- GaAs, H interstitial (H_{i}), charge 0, spin 1/2, about C3v symmetry, nucleus: As with 4 Ga at 2.44 to 2.45 Å, 8.54 Å from the atom with the most spin, mean of 3 alike: r²SCAN on HSE06 geometries (remark: this charge is never the stable one; the isotropic part lacks core polarization; in a test radical the isotropic part was over 25% off the all-electron value) Fermi contact hyperfine constant of ⁷⁵As 50.9 MHz, ⁷⁵As anisotropic hyperfine constant b (A∥ = a + 2b) 3.10 MHz